formula, symmetry, method, result
MnTaV2, No. 71, HSE, transverse speed of sound in a polycrystal 3.158 km/s; elastic Debye temperature 440.1 K
AsGa4P3, No. 160, GGA-PBEsol, lowest optical phonon at the zone centre (negative if imaginary) 55.89 cm⁻¹; mean lattice thermal conductivity at 300 K 40.18 W/(m K); lattice thermal conductivity across the c axis at 300 K 45.57 W/(m K); mean lattice thermal conductivity at 300 K with a single isotope of each element 41.90 W/(m K)
Ga5InSSe5, No. 8, r2SCAN+D3(BJ), lattice constant a 16.25 Å; lattice constant b 3.772 Å; lattice constant c 11.87 Å; density 4.964 g/cm³; mean distance to the nearest neighbour 2.433 Å; β of the conventional cell 125.1 °
AgRbTe, No. 129, BEEF-vdW, volume 35.1 Å³/atom